r²SCAN+rVV10 run on europium indium iodide EuInI3 (Cmcm) finished: me* (DOS) = 0.33 mₑ, Nc at 300 K = 4.9e+18 cm^-3, CB1–CB2 separation within the CBM spin channel = 0.26 eV, energy separation to the opposite-spin conduction band minimum = 0.25 eV, hole effective mass = 33 mₑ, density of states effective mass of holes = 22 mₑ
r2SCAN run on neptunium plutonium oxide NpPuO5 (C2/c) finished: me* (DOS) = 6.6 mₑ, Nc at 300 K = 4.2e+20 cm^-3, CB1–CB2 separation within the CBM spin channel = 0.06 eV, energy separation to the opposite-spin conduction band minimum = 0.98 eV, hole effective mass = 4.1 mₑ, density of states effective mass of holes = 2.5 mₑ